Calculated properties

Compound	Space group	System	Theory	Remark	Result	experiment
GaAl2As3	Cmcm	at 6 GPa	DFT-PBE	-	calculated energy band gap 0.00 eV	-
KScZr2O6	Amm2, no. 38	-	DFT-r2SCAN	-	hole conductivity effective mass (directional harmonic mean) 1.804 m0	-
YAgSi	P-62m, no. 189	-	DFT-PBEsol	-	cell volume per atom 19.3 Å³ per atom	-
Cs2PdAs2	Cmcm, no. 63	-	PET-OMat-S (machine-learned potential)	without LO-TO splitting	top zone-centre optical mode 280 1/cm	-
Cs2Zn3GeAs4	C222	-	DFT-PBE	-	DOS within ~0.2 eV of EF 0.130 states/eV per atom	-
alpha-SnO	-	-1.6% biaxial strain in the (001) plane	PBE+D3(BJ)	-	DOS within ~0.2 eV of EF 0.059 states/eV per atom; strain energy 5.234 meV/atom; mean biaxial stress (tension positive) -2.807 GPa	-
Ag3Sn4	Amm2, no. 38	-	DFT-r2SCAN	-	DOS within ~0.2 eV of EF 0.337 states/eV per atom	-
LaLuAl2O6	R32	-	DFT-r2SCAN	-	calculated energy band gap 5.43 eV	-
Co6ZrSiGe5	P6mm, no. 183	at 10 GPa	WC	-	DOS within ~0.4 eV of EF 0.642 states/eV per atom	-
HfSn3Se8	P-3m1, no. 164	-1.2% biaxial strain in the (0001) plane	PBE+D3(BJ)	-	calculated energy band gap 0.16 eV	-
PbVN2	R-3m, no. 166	-	DFT-PBE	-	calculated energy band gap 0.00 eV	-
PbTiO3	Pm-3m, no. 221	on the lattice of PbZrO3	DFT-PBE	-	isotropic shear modulus μ (Hill approximation) 49.66 GPa; Hill Young's modulus EH 122.5 GPa; second-order elastic constant C11 113.1 GPa; second-order elastic constant C12 58.14 GPa; second-order elastic constant C44 73.75 GPa	unstrained PbTiO3 (P4mm): Young's modulus = 81 GPa (298 K); unstrained PbTiO3 (cubic paraelectric, Pm-3m): C11 = 234 GPa (783 K), C44 = 62 GPa (783 K)